{"compound": "MoAl12", "space_group": "Im-3", "method": "r2SCAN", "average phonon frequency of the Mo atoms [cm^-1]": 208, "average phonon frequency of the Al atoms [cm^-1]": 240}
{"compound": "YbAuSb", "space_group": "P6_3mc", "method": "r2SCAN", "dω/dP of the highest-frequency phonon [cm-1/GPa]": 4.0, "mode gamma of the highest-energy phonon": 1.80, "lowest Grüneisen parameter among modes from 50 cm-1 upward": 1.7, "B [GPa]": 63}